First-principles data

Calculations on a Ga atom (bonded to 4 O; 2.47 Å from the defect) at interstitial H (charge +1; as a hydroxyl; nearest metals Zn at 2.2 Å, Zn at 2.4 Å, Zn at 2.5 Å, Ga at 2.5 Å and In at 2.7 Å) in amorphous phase of In-Ga-Zn-O with 1:1:2 cation stoichiometry with r²SCAN (remark: such values missed their lab check; a learned potential made the glass; the sign means little, as η is near 1) yield a C_Q(⁷¹Ga) of -4.6 MHz and an EFG tensor asymmetry of 0.98.
With r²SCAN, we obtain for cobalt interstitial migration in W (tungsten) (Pm-3n) (remark: this method missed its lab check) a height of the highest saddle point above the substitutional configuration of the diffusing atom of 4.83 eV.
Calculations on the removal of one surface atom as H2O(g) on rutile-type TiO2(110) slab with 7.8 HBr per nm² adsorbed on its originally bare surface (1.15 nm² surface cell) with HSE06//r²SCAN+rVV10 (remark: not checked against measurements; an upper bound; sensitive to the slab's thickness) yield a removal energy at the easiest site found, with any ligands taken from the surface of 0.66 eV.
Calculations on Li5Ni3N3 (P-62m) (relaxed using the r2SCAN functional) with r²SCAN + Boltzmann transport with a constant mean free path (remark: this method missed its lab check; so anisotropic that a polycrystal's value can lie far from the mean; numerically unsure, as it hardly conducts in one direction) yield a 295 K Hall concentration (unsigned, from the mean Hall coefficient) of 1.16 ×10²² cm⁻³.
Calculations on inward diffusion of N at the Al-terminated Al3Ta(110) surface (1.4 N atoms/nm², from its most stable site on the surface to that up to 2.15 Å deep) with rev-vdW-DF2 (remark: not checked against measurements; a lower route may have been missed) yield an overall ΔE‡ (no ZPE correction) of 1.74 eV, a zero-point energy (ZPE) contribution to the activation barrier of -0.02 eV and a preexponential factor A at 300 °C of 7.1e+12 s⁻¹.
With r²SCAN-D4//ωB97X-D3(BJ), we obtain for the gas-phase ion-pair formation e⁻ + SeH(NMe2) → Se(NMe2)⁺ + H⁻ + e⁻ (remark: not checked against measurements) a 0 K thermochemical limit for the reaction of 9.71 eV.
Calculations on gas-phase dissociative attachment (e + Rh(SiH3)(CO)2 → SiH3⁻ + Rh(CO)2) with r²SCAN-D4//ωB97X-D3(BJ) (remark: not checked against measurements) yield a 0 K thermochemical limit for the reaction of 1.50 eV.
Calculations on a gain peak (mostly the umbrella of CH3 bonded to Si) in the infrared difference spectrum (after less before, reacting groups only, field normal to the surface, 20 cm-1 line width) of the step SiH3CH3(g) → SiH2CH3* + H* (at neighbouring atoms of two dimers in one row (bare Si and bare Ge)) on clean Si(001)-2×1 (2.4 nm² cell) with r²SCAN+rVV10 (remark: not checked against measurements; this method's intensities are noisy on Si and Ge, and weak ones by twofold or more; the product may have lower forms) yield an IR intensity gained per cell (single-line equivalent at equal height) of 3.8 km/mol.